With rev-vdW-DF2, we obtain for the elementary step CH3CHCH2* → CH2CHCH2* + H* on O-covered Ir(211) with 3.7 preadsorbed O atoms per nm² (surface cell area 1.09 nm²) (remark: this method missed its lab check on clean surfaces' barriers; the barrier may be too high, as the path starts above the reactants' lowest state; any barrier to entering the layer is left out) an apparent activation energy relative to the gas-phase reactant of -0.81 eV.

With optB88-vdW//rev-vdW-DF2, we obtain for the reaction Mo(CH2CHCH2)Cp(CO)2* → Mo(CH2CHCH2)Cp(CO)* + CO* on Mo(110) precovered with 1.7 (Cp) per nm² (1.75 nm² cell) (remark: the same calculation in rev-vdW-DF2 missed its lab check on clean surfaces' barriers) an apparent activation energy relative to the gas-phase reactant of -4.39 eV and a difference in gas-referenced transition-state energy between the covered and clean surfaces (covered − clean) of 0.12 eV.

With r2SCAN+rVV10//rev-vdW-DF2, we obtain for the reaction CH3NH2* → CH3* + NH2* on Al-terminated RuAl(100) (remark: the same calculation in rev-vdW-DF2 missed its lab check) an apparent activation energy relative to the gas-phase reactant of 0.73 eV.

Calculations on SiH2F2(a) → SiH2F(a) + F(a) on the Ru(0001) facet with RPBE//rev-vdW-DF2 (remark: the path may rise further; it probably has a faster way to split; only an estimate, as no saddle converged; a reactant or product has no intact minimum) yield an apparent activation energy relative to the gas-phase reactant of 0.22 eV.